CsSbS2O8 [P212121] / r2SCAN / bulk over shear modulus 1.77 / longitudinal sound speed 3.17 km/s / transverse sound speed 1.80 km/s / mean sound speed 2.00 km/s / Debye temperature 237 K / minimum lattice thermal conductivity 0.60 W/(m K)
SnSr2Ge2 [P4/mbm] / r2SCAN (remark: metallic, and in good metals electrons carry most of the heat) / bulk over shear modulus 1.58 / longitudinal sound speed 3.90 km/s / transverse sound speed 2.29 km/s / mean sound speed 2.54 km/s / Debye temperature 249 K / minimum lattice thermal conductivity 0.51 W/(m K)
C10H5FO3 [P-1] / r2SCAN+rVV10 / bulk over shear modulus 2.21 / longitudinal sound speed 3.84 km/s / transverse sound speed 2.04 km/s / mean sound speed 2.28 km/s / Debye temperature 319 K / minimum lattice thermal conductivity 0.97 W/(m K)
Ag2Yb3 [P4/mbm] / r2SCAN (remark: metallic, and in good metals electrons carry most of the heat) / bulk over shear modulus 2.42 / longitudinal sound speed 2.69 km/s / transverse sound speed 1.39 km/s / mean sound speed 1.56 km/s / Debye temperature 155 K / minimum lattice thermal conductivity 0.34 W/(m K)
Sc3RhPdPtGa3 [P-6] / r2SCAN (remark: metallic, and in good metals electrons carry most of the heat) / bulk over shear modulus 3.06 / longitudinal sound speed 4.69 km/s / transverse sound speed 2.24 km/s / mean sound speed 2.52 km/s / Debye temperature 292 K / minimum lattice thermal conductivity 0.77 W/(m K)
InPt2Mg8 [C2/m] / r2SCAN (remark: metallic, and in good metals electrons carry most of the heat) / bulk over shear modulus 3.32 / longitudinal sound speed 3.77 km/s / transverse sound speed 1.75 km/s / mean sound speed 1.97 km/s / Debye temperature 212 K / minimum lattice thermal conductivity 0.53 W/(m K)
Zn2SrAsN [Cmcm] / r2SCAN / bulk over shear modulus 2.05 / longitudinal sound speed 4.68 km/s / transverse sound speed 2.55 km/s / mean sound speed 2.84 km/s / Debye temperature 325 K / minimum lattice thermal conductivity 0.81 W/(m K)
Al2FeCr3 [P4mm] / r2SCAN (remark: metallic, and in good metals electrons carry most of the heat) / bulk over shear modulus 1.22 / longitudinal sound speed 6.76 km/s / transverse sound speed 4.23 km/s / mean sound speed 4.66 km/s / Debye temperature 588 K / minimum lattice thermal conductivity 1.5 W/(m K)
K3TeO3F3 [R3] / r2SCAN / bulk over shear modulus 2.17 / longitudinal sound speed 4.19 km/s / transverse sound speed 2.24 km/s / mean sound speed 2.50 km/s / Debye temperature 289 K / minimum lattice thermal conductivity 0.73 W/(m K)
Na2B29 [Imm2] / r2SCAN (remark: metallic, and in good metals electrons carry most of the heat) / bulk over shear modulus 1.26 / longitudinal sound speed 12.1 km/s / transverse sound speed 7.52 km/s / mean sound speed 8.29 km/s / Debye temperature 1232 K / minimum lattice thermal conductivity 3.8 W/(m K)
Ga3CuSr2 [Fmmm] / r2SCAN (remark: metallic, and in good metals electrons carry most of the heat) / bulk over shear modulus 1.73 / longitudinal sound speed 4.07 km/s / transverse sound speed 2.33 km/s / mean sound speed 2.58 km/s / Debye temperature 264 K / minimum lattice thermal conductivity 0.57 W/(m K)
CaSnS2 [P21/m] / r2SCAN+rVV10 / bulk over shear modulus 1.60 / longitudinal sound speed 4.77 km/s / transverse sound speed 2.78 km/s / mean sound speed 3.09 km/s / Debye temperature 320 K / minimum lattice thermal conductivity 0.70 W/(m K)
Ag2IrY3 [Cmmm] / r2SCAN (remark: metallic, and in good metals electrons carry most of the heat) / bulk over shear modulus 2.69 / longitudinal sound speed 3.96 km/s / transverse sound speed 1.97 km/s / mean sound speed 2.21 km/s / Debye temperature 234 K / minimum lattice thermal conductivity 0.55 W/(m K)
Ga5FeZr [P4/mmm] / r2SCAN (remark: metallic, and in good metals electrons carry most of the heat) / bulk over shear modulus 1.74 / longitudinal sound speed 5.06 km/s / transverse sound speed 2.89 km/s / mean sound speed 3.21 km/s / Debye temperature 378 K / minimum lattice thermal conductivity 0.94 W/(m K)
CuSb2Xe4F20 [I-4] / r2SCAN+rVV10 / bulk over shear modulus 2.10 / longitudinal sound speed 2.57 km/s / transverse sound speed 1.39 km/s / mean sound speed 1.55 km/s / Debye temperature 177 K / minimum lattice thermal conductivity 0.44 W/(m K)
BiMgBa2Sb [Cmc21] / r2SCAN+rVV10 / bulk over shear modulus 1.77 / longitudinal sound speed 3.17 km/s / transverse sound speed 1.80 km/s / mean sound speed 2.00 km/s / Debye temperature 176 K / minimum lattice thermal conductivity 0.33 W/(m K)
Sr3P [R-3m] / r2SCAN+rVV10 (remark: metallic, and in good metals electrons carry most of the heat) / bulk over shear modulus 2.77 / longitudinal sound speed 3.05 km/s / transverse sound speed 1.50 km/s / mean sound speed 1.69 km/s / Debye temperature 141 K / minimum lattice thermal conductivity 0.26 W/(m K)
manganese(III) carbonate [P1] / r2SCAN+U / bulk over shear modulus 1.87 / longitudinal sound speed 4.64 km/s / transverse sound speed 2.59 km/s / mean sound speed 2.88 km/s / Debye temperature 366 K / minimum lattice thermal conductivity 0.99 W/(m K)
Ga4InAg3Sr2 [P-4m2] / r2SCAN (remark: metallic, and in good metals electrons carry most of the heat) / bulk over shear modulus 2.39 / longitudinal sound speed 3.75 km/s / transverse sound speed 1.95 km/s / mean sound speed 2.18 km/s / Debye temperature 230 K / minimum lattice thermal conductivity 0.54 W/(m K)
SrCa2WN4 [Pmn21] / r2SCAN / bulk over shear modulus 3.00 / longitudinal sound speed 5.02 km/s / transverse sound speed 2.41 km/s / mean sound speed 2.71 km/s / Debye temperature 311 K / minimum lattice thermal conductivity 0.81 W/(m K)
Sn4Ag2Sr3 [C2/m] / r2SCAN (remark: metallic, and in good metals electrons carry most of the heat) / bulk over shear modulus 1.89 / longitudinal sound speed 3.53 km/s / transverse sound speed 1.97 km/s / mean sound speed 2.19 km/s / Debye temperature 212 K / minimum lattice thermal conductivity 0.44 W/(m K)
FeVP [Pnma] / r2SCAN (remark: metallic, and in good metals electrons carry most of the heat) / bulk over shear modulus 1.64 / longitudinal sound speed 7.79 km/s / transverse sound speed 4.52 km/s / mean sound speed 5.02 km/s / Debye temperature 666 K / minimum lattice thermal conductivity 1.9 W/(m K)
Re2U2C3 [C2/m] / r2SCAN (remark: metallic, and in good metals electrons carry most of the heat) / bulk over shear modulus 1.71 / longitudinal sound speed 4.49 km/s / transverse sound speed 2.57 km/s / mean sound speed 2.86 km/s / Debye temperature 354 K / minimum lattice thermal conductivity 0.93 W/(m K)
MnNa2GeF6 [R3] / r2SCAN+U / bulk over shear modulus 3.54 / longitudinal sound speed 4.46 km/s / transverse sound speed 2.02 km/s / mean sound speed 2.28 km/s / Debye temperature 284 K / minimum lattice thermal conductivity 0.83 W/(m K)